Computed values

V4W5 (I4/mmm) | DFT (PBEsol) | density of states within about 0.2 eV of the Fermi level: 0.718 states/eV per atom
Pt$_4$CuAl$_5$ (P4/mmm, no. 123) | DFT (PBEsol) (remark: doubtful) | reflectance at 589 nm: 63.73 % | extinction coefficient at 589 nm: 3.644
MAX-phase V$_2$GaC, +2% biaxial strain in the (0001) plane, other dimensions held | r2SCAN meta-GGA | mean distance to the nearest neighbour: 2.204 Å | shortest distance from Ga to its first shell of neighbours: 2.725 Å | longest distance from Ga to its first shell of neighbours: 2.976 Å
BaCoO$_2$ (Cmme, no. 67), +1.5% biaxial strain in the (010) plane | DFT (PBEsol) | longest distance from Ba to its first shell of neighbours: 3.289 Å | strain normal to the (010) plane: -0.952 %
AlB$_4$NP$_4$ (R3m, no. 160), at 20 GPa | HSE06 hybrid DFT | density of states within about 0.2 eV of the Fermi level: 0.148 states/eV per atom
Y$_2$Cu$_2$O$_5$ (P4$_2$/m, no. 84) | r2SCAN meta-GGA | density of states within about 0.4 eV of the Fermi level: 0.336 states/eV per atom | shear modulus (Hill average): 52.98 GPa | Young's modulus (Hill average): 143.2 GPa | elastic constant C11: 248.4 GPa | elastic constant C12: 112.7 GPa | elastic constant C13: 89.38 GPa
Fe$_3$IrSi$_4$ (R3, no. 146) | PBEsol+DMFT | largest lasting moment of a d shell in the paramagnet: 0.449 μB | largest instantaneous moment of a d shell: 1.646 μB | mass enhancement of the quasiparticles: 1.646
Ag$_2$Sn (Cmcm, no. 63), on the lattice of Ag2Al | r²SCAN+SOC | density of states within about 0.2 eV of the Fermi level: 0.206 states/eV per atom